At the ωB97M-V//ωB97X-D3(BJ) level, the gas-phase dissociation WCl5(py)⁻ → WCl5⁻ + pyridine (py: pyridine) (remark: not checked against measurements) shows a dissociation energy at 0 K of 1.06 eV.
At the ωB97M-V//ωB97X-D3(BJ) level, the gas-phase dissociation NbCl5(NMe3)⁺ (in loosely held pieces) → NbCl5 + NMe3⁺ (remark: not checked against measurements) shows a dissociation energy at 0 K of 0.42 eV.
At the ωB97M-V//ωB97X-D3(BJ) level, the gas-phase dissociation Ge(Me-amd)2⁻ (rearranged) → Ge(Me-amd) + Me-amd⁻ (Me-amd: N,N'-dimethylacetamidinato) (remark: not checked against measurements; the ion is at best metastable) shows a dissociation energy at 0 K of 0.55 eV.
According to ωB97M-V//ωB97X-D3(BJ), the gas-phase dissociation CoCp(PMe3)⁻ → Co(PMe3)⁻ (as loosely held pieces) + Cp (remark: not checked against measurements; more diffuse functions might bind the anion more; the ion is at best metastable; a dipole-bound anion wouldn't show in this basis) has a dissociation energy at 0 K of 3.45 eV.
According to ωB97M-V//ωB97X-D3(BJ), the gas-phase dissociation ScCp2H⁻ → ScCp2⁻ + H (remark: not checked against measurements; a ground state's spin is unsure) has a dissociation energy at 0 K of 3.31 eV.
At the ωB97M-V//ωB97X-D3(BJ) level, the gas-phase dissociation TaF4(NiPr2)⁻ → TaF3(NiPr2)⁻ (rearranged) + F (remark: not checked against measurements) shows a dissociation energy at 0 K of 5.70 eV.
At the ωB97M-V//ωB97X-D3(BJ) level, the gas-phase dissociation LaEt2(OH)⁺ (rearranged) → LaEt2 + OH⁺ (remark: not checked against measurements) shows a dissociation energy at 0 K of 11.87 eV.
At the ωB97M-V//ωB97X-D3(BJ) level, the gas-phase dissociation Pt(CO)2(NMe3)⁻ (in loosely held pieces) → Pt(CO)2⁻ + NMe3 (remark: not checked against measurements) shows a dissociation energy at 0 K of 0.25 eV.